First-principles data

When hexagonal Hf6CrPb2 (P-62m, no. 189) is calculated with PET-OMat-S (machine-learned potential), the bulk modulus is 98 GPa.

We ran GGA-PBEsol on orthorhombic InAl3AsP3 (Pmm2, no. 25) and found that its bulk modulus is 78 GPa.